At the HSE06 level, a (100) slab of In$_{4}$AlP$_{2}$Sb$_{3}$ (C2) (14.6 Å thick layer) shows a theoretical E$_{g}$^dir of 1.474 eV.